SrAg$_{4}$Sb$_{2}$ (R$\bar{3}$m, #166), (10$\bar{1}$0) facet, 6.8 Å thick layer | r²SCAN | mean nearest-neighbor separation 2.839 Å | slab thickness between the outermost nuclei 6.183 Å | shortest interatomic distance 2.710 Å
sylvite (KCl), (001) facet, 9.4 Å thick layer | GGA-PBEsol | mean nearest-neighbor separation 3.099 Å | slab thickness between the outermost nuclei 6.248 Å
Hf4CN2 (I4/mmm), (100) surface, 8.9 Å film | LDA | mean nearest-neighbor separation 2.183 Å | slab thickness between the outermost nuclei 6.816 Å | shortest interatomic distance 2.126 Å
LaSi2NbO8 (I-4m2), (100) surface, 6.9 Å film | GGA-PBEsol | mean nearest-neighbor separation 1.732 Å | slab thickness between the outermost nuclei 5.990 Å | shortest interatomic distance 1.585 Å